[Ta(C5H8NO4)(OH)4(H2O)] in aqueous solution (octahedral, singlet, ligand bound by 1 carboxyl O, protonated at amine N; ligand, in any protonation state: L-glutamate) was studied in B3LYP-D4/C-PCM with 12 explicit outer waters, where its average bond distance between Ta and the carboxyl O of the ligand equals 2.052 angstrom, its mean Ta–O(hydroxido) bond length equals 1.951 angstrom, its d_avg(Ta–OH₂) equals 2.208 angstrom, its number of solute–outer water hydrogen bonds with the solute as donor equals 5 and its total number of HBs accepted from the outer solvating waters equals 5.